r2SCAN run on zinc-blende AlAs, carbon–vacancy defect pair (CAs–VAs), charge 0, Cs symmetry, local vibrational mode: the highest of 11 found about its light atoms, mainly a stretch of Al-C (remark: the defect has a further local mode, which wasn't calculated) finished: change in harmonic wavenumber when the defect's carbon-12 atom is replaced by carbon-13 = -21.4 1/cm
r2SCAN run on iodine-doped R3m InGaZnO4 with a dopant concentration of 3.1×10²¹ cm⁻³ (6.25% of the oxygen sites), separate Ga and Zn layers, neutral dopants (periodic supercell), site neighbored by 1 Ga and 3 Zn, pristine r2SCAN lattice, spin-orbit coupling excluded (remark: not checked against measurements; the structure may be peculiar to so small a cell; its carriers are neither clearly free nor bound; the conduction band edge is ill-defined) finished: ΔE_C on doping, lowest sublevel of the split edge = -0.226 eV, spectral weight of the lowest CBM-derived level = 80 %, dopant-induced shift of the second-lowest CBM sublevel = 2.234 eV, fraction of conduction-band-edge spectral weight in the second lowest of the split levels = 9 %
r2SCAN on r2SCAN+rVV10 geometries run on a free-standing (100) film of 6 cation layers cut from polar orthorhombic (Pca21) Hf0.5Zr0.5O2, polar axis c, Hf and Zr in alternate planes, with 1 × (O added as a peroxide) on each face per 26 Å² cell (remark: not checked against measurements; the bare film is only metastable) finished: chemisorption energy per O from O2 as a peroxo species on the bare film (negative when favoured) = 0.073 eV
r2SCAN on HSE06 geometries run on alpha-Al2O3 in R-3c, no. 167, aluminum-site platinum (PtAl), charge -2, spin 1/2, about C1 symmetry, nucleus: O with 4 Al at 1.86 to 2.01 Å, 2.9 Å from the atom with the most spin (remark: this charge is never the stable one; in a test radical the isotropic part was over 25% off the all-electron value) finished: isotropic ¹⁷O hyperfine constant A_iso = -21.8 MHz, anisotropic ¹⁷O hyperfine coupling constant b (A∥ = a + 2b) = -3.71 MHz